Task: estimate the DFT-HSE06 result for Rb2KAu3Bi2 (R-3m, #166).
Answer: CBM effective mass 0.37 m_e

Q: What does DFT-HSE06 give for Ba2MgSeO6 (Fm-3m)?
A: The CBM effective mass is 0.34 m_e.

Q: What does DFT-r2SCAN give for Rb2CsTeH (P4/mmm, #123)?
A: The CBM effective mass is 0.43 m_e.

Task: estimate the DFT-r2SCAN result for RbAuSe2O8 (P-1) (remark: doubtful).
Answer: CBM effective mass 3.48 m_e

Q: What does HISS give for Be2Cd2STe3 (Pmm2, #25)?
A: The CBM effective mass is 0.25 m_e.

Q: What does DFT-PBEsol give for Pb2TiSiO6 (P4/mmm, #123) (remark: doubtful)?
A: The CBM effective mass is 0.60 m_e.

Q: What does DFT-r2SCAN give for AgAlSeTe (Cc)?
A: The CBM effective mass is 0.15 m_e.

Task: estimate the DFT (LDA) result for Cs2OsZnC6N6 (Fm-3m, #225).
Answer: CBM effective mass 0.53 m_e

Q: What does r2SCAN+D3(BJ)-ATM+SOC give for CsKRb2Mg4Bi4 (I4mm, #107)?
A: The CBM effective mass is 0.08 m_e.

Q: What does DFT-PBEsol give for Zn4SnGe3N8 (P1, #1)?
A: The CBM effective mass is 0.15 m_e.

Q: What does DFT-r2SCAN give for Ga7P6As (R3m, #160)?
A: The CBM effective mass is 0.31 m_e.

Q: What does TASK give for LiCaP (P-62m)?
A: The CBM effective mass is 0.44 m_e.

Task: estimate the TM result for Mg3HgTe4 (Pm, #6).
Answer: CBM effective mass 0.15 m_e

Task: estimate the DFT-r2SCAN result for Au6TaNbS8 (P-4m2, #115).
Answer: CBM effective mass 0.24 m_e

Q: What does DFT-r2SCAN give for KNaIn2I4 (P2/m) (remark: doubtful)?
A: The CBM effective mass is 0.40 m_e.

Q: What does DFT-HSE06 give for BeAg2PbSe4 (I-4, #82)?
A: The CBM effective mass is 0.10 m_e.

Q: What does mTASK give for Na2PH (I4mm, #107)?
A: The CBM effective mass is 0.56 m_e.

Task: estimate the GFN1-xTB (tight binding) result for GeSi13 (R3m, #160).
Answer: CBM effective mass 0.34 m_e

Q: What does DFT-r2SCAN give for AlBNAs (R3m, #160)?
A: The CBM effective mass is 0.35 m_e.

Q: What does DFT-r2SCAN give for BaCaBiPO6 (R3, #146) (remark: doubtful: two programs disagree under PBEsol)?
A: The CBM effective mass is 0.76 m_e.

Q: What does MS-PBEl give for Bi2InTe2Se2Cl (Cm, #8)?
A: The CBM effective mass is 0.21 m_e.

Q: What does DFT-PBEsol give for BaAgAuS2 (Cmme, #67) (remark: doubtful)?
A: The CBM effective mass is 0.39 m_e.

Task: estimate the DFT-r2SCAN result for InAl2P2N (Imm2, #44).
Answer: CBM effective mass 0.19 m_e

Task: estimate the r2SCAN+rVV10 result for Ba3PdO4 (I4/mmm, #139) (remark: doubtful).
Answer: CBM effective mass 0.58 m_e

Task: estimate the DFT (LDA) result for In2GaAlS4 (I-4, #82).
Answer: CBM effective mass 0.32 m_e

Task: estimate the TASK result for CdPb2Zn2Se5 (R3m).
Answer: CBM effective mass 0.73 m_e

Task: estimate the WC result for Pb6S3SeTe2 (C2/m) (remark: doubtful).
Answer: CBM effective mass 0.14 m_e

Q: What does DFT-r2SCAN give for Lu4InGaN6 (P2/m, #10) (remark: doubtful)?
A: The CBM effective mass is 0.36 m_e.

Task: estimate the MS0 result for Sn2TeSe4S2 (C2, #5).
Answer: CBM effective mass 0.50 m_e

Task: estimate the N12 result for PbCd2Te3 (Imm2, #44).
Answer: CBM effective mass 0.27 m_e

Q: What does optB88-vdW give for Sr2SI2 (P-3m1, #164)?
A: The CBM effective mass is 0.63 m_e.

Task: estimate the DFT-HSE06 result for CsK2TlCl4 (P2/m).
Answer: CBM effective mass 0.69 m_e